Crystal; Case; Method; Remark; Mean internuclear distance r of the bonds taking part in the stretch [angstrom]
OH-terminated amorphous SiO2 (4.1 OH nm⁻²); "band of the Si-O stretch of O bonded to Hf and Si (the lower in wavenumber of 2 such; one mode per cell) at the reacting site after the step O-H* + O-Hf(C5H5)(NMe2)2* → (O)2Hf(C5H5)(NMe2)* + HNMe2 (earlier: HfCp(NMe2)3 binds at O-H and loses NMe2 as HNMe2), cell covering 1.5 square nanometres"; DFT-PBEsol; "one small patch, and a learned potential made the glass; the product may have lower forms"; 1.632
otherwise H-covered Si(001)-2×1; band of the antisymmetric B-H stretch of BH2 bonded to Ge and Si (one mode per cell) at the reacting site after the step BH3(g) → BH2* + H* (at the two atoms of one dimer (bare Si and bare Ge)), 2.4 nm² cell; DFT-PBEsol; the product may have lower forms; 1.214
(0001) surface of β-Si3N4 bearing 6.0 NH2 and 6.0 NH per square nanometer; "band of the N-H stretch of hydrogen-bonded NH2 bonded to two Si (the higher in wavenumber of 2 such; one mode per cell) at the reacting site after the step N-H* + MoF6 → N-MoF5* + HF, cell covering 1.5 square nanometres"; rev-vdW-DF2; the product may have lower forms; 1.056